DFT results

formula	symmetry	case	functional	remark	average relaxation-induced bond strain with respect to the ideal as-cut geometry [%]	greatest width of the nanowire between atomic centres [angstrom]
ScAl	Pm-3m	unsupported nanowire of diameter 0.6 nm with its axis along [100], made, wire stoichiometry Al$_3$Sc$_2$, 5 atoms in the 1D unit cell	r2SCAN meta-GGA	magnetic here, unlike the bulk, perhaps spuriously	-2.7	5.0